Simulation summary

SmTiGe (I4/mmm, #139) by r2SCAN -> mass density 6.80 g/cm3, total DOS at the Fermi energy 0.41 per eV per atom
Cu2ZnSiTe2Se2 (C2, #5) by r2SCAN -> mass density 5.52 g/cm3, formation energy with respect to competing phases 43 meV/atom
CrF3 (R-3c) by r2SCAN+rVV10 -> mass density 4.01 g/cm3, formation energy with respect to competing phases -213 meV/atom, energy of cohesion 4.73 eV/atom [lab value: density 3.8 g/cm³ (288 to 298 K), cohesive energy 4.35 eV per atom (heats of formation)]
BaTiO3 (Amm2) by r2SCAN -> mass density 5.95 g/cm3, formation energy with respect to competing phases -40 meV/atom, energy of cohesion 6.46 eV/atom [lab value: BaTiO3 (P4mm): density 6 g/cm³ (300 K)]
SnTaO3 (C2, #5) by r2SCAN -> mass density 6.91 g/cm3, formation energy with respect to competing phases 108 meV/atom, energy of cohesion 6.31 eV/atom, total DOS at the Fermi energy 0.01 per eV per atom
MgRu2O6 (P42/mnm) by r2SCAN -> mass density 5.60 g/cm3, formation energy with respect to competing phases -67 meV/atom, energy of cohesion 5.01 eV/atom
Na3AsSe3 (P2_13, #198) by r2SCAN+rVV10 -> mass density 3.72 g/cm3, formation energy with respect to competing phases -43 meV/atom, energy of cohesion 3.03 eV/atom
LaSc2Te4 (Pnma) by r2SCAN+rVV10 -> mass density 5.91 g/cm3, formation energy with respect to competing phases 16 meV/atom, energy of cohesion 4.83 eV/atom, total DOS at the Fermi energy 0.48 per eV per atom
AsTeSe4 (C2/m, #12) by r2SCAN+D4 -> mass density 5.69 g/cm3, formation energy with respect to competing phases 78 meV/atom, total DOS at the Fermi energy 0.46 per eV per atom
rhombohedral BiAlO3 (R3c) by r2SCAN -> mass density 8.47 g/cm3, formation energy with respect to competing phases 53 meV/atom, energy of cohesion 5.14 eV/atom [lab value: density 8.201 g/cm³ (perovskite, from unit-cell volume)]
PdBe16Sn15As32 (P-4) by r2SCAN -> mass density 5.22 g/cm3, formation energy with respect to competing phases 33 meV/atom, energy of cohesion 3.44 eV/atom, total DOS at the Fermi energy 0.08 per eV per atom
Zr3S4 (Cmmm, #65) by r2SCAN -> mass density 4.84 g/cm3, formation energy with respect to competing phases 54 meV/atom, energy of cohesion 5.94 eV/atom, total DOS at the Fermi energy 0.48 per eV per atom
orthorhombic Cu3Ge by r2SCAN -> mass density 8.84 g/cm3, formation energy with respect to competing phases 15 meV/atom, energy of cohesion 3.88 eV/atom, total DOS at the Fermi energy 0.26 per eV per atom
ScInTe3 (R3m) by r2SCAN+rVV10 -> mass density 5.37 g/cm3, formation energy with respect to competing phases 18 meV/atom, energy of cohesion 3.76 eV/atom
Rh9Te16 (P2/m, #10) by r2SCAN+rVV10 -> mass density 8.40 g/cm3, formation energy with respect to competing phases 22 meV/atom, energy of cohesion 4.14 eV/atom, total DOS at the Fermi energy 0.51 per eV per atom
NiO(OH) (Cm) by r2SCAN+U -> mass density 4.64 g/cm3, formation energy with respect to competing phases 45 meV/atom [lab value: NiO(OH) (β): density 4.62 g/cm³ (powder, X-ray diffraction)]
cubic Laves phase YIr2 by r2SCAN -> mass density 14.68 g/cm3, energy of cohesion 7.00 eV/atom, total DOS at the Fermi energy 0.523 per eV per atom
CdInAsS (R3m, #160) by r2SCAN+rVV10 -> mass density 5.20 g/cm3, formation energy with respect to competing phases 20 meV/atom, energy of cohesion 3.08 eV/atom
Mg2ZnS3 (Cc, #9) by r2SCAN -> mass density 2.69 g/cm3, formation energy with respect to competing phases 31 meV/atom, energy of cohesion 3.71 eV/atom
Mg7Zn56SnO64 (Cm, #8) by r2SCAN -> mass density 5.42 g/cm3, formation energy with respect to competing phases 22 meV/atom, energy of cohesion 3.94 eV/atom
Bi3InSe6 (R3m, #160) by r2SCAN+rVV10 -> mass density 7.16 g/cm3, formation energy with respect to competing phases 4 meV/atom, energy of cohesion 3.12 eV/atom
monoclinic AlNbO4 (C2/m) by r2SCAN -> mass density 4.31 g/cm3, formation energy with respect to competing phases 51 meV/atom, energy of cohesion 6.60 eV/atom
SmP3O9 (C222_1, #20) by r2SCAN -> mass density 3.76 g/cm3, formation energy with respect to competing phases -13 meV/atom
LiScTeSe (P3m1, #156) by r2SCAN+rVV10 -> mass density 4.25 g/cm3, formation energy with respect to competing phases 63 meV/atom, energy of cohesion 4.31 eV/atom